Computed values

| Formula | Space group | System | Functional | Cleavage energy E_cl [J/m²] |
|---|---|---|---|---|
| alpha-SnO | P4/nmm | sheet, 2 layers | rev-vdW-DF2 | 0.42 |
| monoclinic BiSbS3 | Cm | ultrathin sheet, 1 layer thick | PBE+D3(BJ) | 0.35 |
| 3R-MoSSe | - | ultrathin sheet, 4 ML | r2SCAN+D3(BJ) | 0.55 |
| orthorhombic PdTa2Se5 | Cmcm | ultrathin sheet, 1 layer thick | r2SCAN+D3(BJ) | 0.40 |